First-principles data

[r²SCAN+rVV10] Y₂Ag₂USe₆ (P1̄): effective mass of holes at an angle of 24° to [11̄1] = 4.0 mₑ, hole effective mass mh* at 21° from [010] = 6.2 mₑ, effective mass of holes at an angle of 22° to [111̄] = 6.4 mₑ
[r²SCAN+U] Ba₃U₂O₇ (C2): effective hole mass parallel to b = 1.9 mₑ, hole effective mass along the c axis = 1.9 mₑ
[DFT-r2SCAN] Am(HF)(BF₄)₂F (P2₁/m): effective hole mass parallel to b = 7.9 mₑ
[r²SCAN+rVV10] Ba6PdSe5 (C2/m): effective mass of holes at an angle of 8° to [101̄] = 1.1 mₑ, effective hole mass parallel to b = 5.3 mₑ, effective mass of holes at an angle of 8° to [101] = 6.0 mₑ
[DFT-r2SCAN] Tl₂U₃O₈(TeO₃)₂ (P1̄): effective mass of holes at 17° to the a-axis = 6.2 mₑ, effective mass of holes at an angle of 13° to [11̄1] = 8.8 mₑ, effective mass of holes at an angle of 20° to [111] = 17 mₑ
[r²SCAN+rVV10] Sr₅PbTe₆ (C2/m): hole effective mass at 18° from the c* axis = 1.0 mₑ, effective hole mass parallel to b = 1.1 mₑ, effective mass of holes at 18° to the a-axis = 1.1 mₑ
[r²SCAN+rVV10] IrBr3 (C2/m): effective mass of holes at 10° to the a-axis = 1.1 mₑ, effective hole mass parallel to b = 1.6 mₑ, hole effective mass at 10° from the c* axis = 2.7 mₑ
[DFT-r2SCAN] HgTiO3 (R-3c): m* of holes parallel to the (001) plane = 2.4 mₑ, hole effective mass along the c axis = 3.8 mₑ